## Sc2Zr3C4 [C2/m]
GGA-PBEsol results
density of states within about 0.4 eV of the Fermi level: 0.396 states/eV per atom

## intermetallic Hf4NiPd7Sn4 [P-43m]
r2SCAN meta-GGA results
density of states within about 0.4 eV of the Fermi level: 0.388 states/eV per atom

## Ti4CuGaN2 [P-6m2], Mn substituting for Cu, 1 in 4
r2SCAN meta-GGA results
density of states within about 0.4 eV of the Fermi level: 0.516 states/eV per atom
spin polarisation near the Fermi level: -1.83 %
net spin moment of the cell: 3.443 μB
largest spin moment on one atom: 3.913 μB

## Cd4SnS5 [I4/mmm], neutral Cd vacancy (site 1 of 2), 50-atom cell
r2SCAN+D3(BJ)-ATM results
density of states within about 0.4 eV of the Fermi level: 0.103 states/eV per atom

## intermetallic ScRh6Ga5 [C2/m]
r2SCAN meta-GGA results
density of states within about 0.4 eV of the Fermi level: 0.355 states/eV per atom

## intermetallic Pt2ZnGa2 [P-3m1], silver dopant on a zinc site, 1 in 6
r2SCAN meta-GGA results
density of states within about 0.4 eV of the Fermi level: 0.302 states/eV per atom

## CrSi (chromium silicide) [P4/nmm], neutral chromium-on-silicon antisite, 32-atom cell
r2SCAN meta-GGA results
density of states within about 0.4 eV of the Fermi level: 0.501 states/eV per atom
spin polarisation near the Fermi level: 7.78 %
net spin moment of the cell: 2.169 μB
largest spin moment on one atom: 2.375 μB

## BaMn2Al9 [P6/mmm]
r2SCAN meta-GGA results
density of states within about 0.4 eV of the Fermi level: 0.322 states/eV per atom
spin polarisation near the Fermi level: -41.33 %
largest spin moment on one atom: 2.047 μB

## Sr3Au2In7 [C2/m], Sn substituting for In (7-fold site), 1 in 21
r2SCAN+SOC results
density of states within about 0.4 eV of the Fermi level: 0.386 states/eV per atom

## intermetallic Ti3RhZn2 [P4mm], mercury dopant on a zinc site (next to 1 Rh, 9 Ti and 4 Zn), 1 in 8
r2SCAN meta-GGA results
density of states within about 0.4 eV of the Fermi level: 0.695 states/eV per atom

## β-Ti3Au, niobium dopant on a gold site, 1 in 8
GGA-PBEsol results
density of states within about 0.4 eV of the Fermi level: 1.204 states/eV per atom

## intermetallic Ti2CuAl [Pmmm], neutral titanium-on-copper antisite, 32-atom cell
WC results
density of states within about 0.4 eV of the Fermi level: 0.981 states/eV per atom